## cubic indium oxide, missing indium atom (v_In), charge 0, spin 1/2, on the In site with 6 O at a mean 2.19 Å, about C2 symmetry, nucleus: In with 6 O at 2.13 to 2.47 Å, 2.47 Å from the atom with the most spin, mean of 2 alike
r²SCAN on HSE06 geometries results
¹¹⁵In nuclear quadrupole coupling constant: 202 MHz
Voronoi spin population of the atom: -0.002 electrons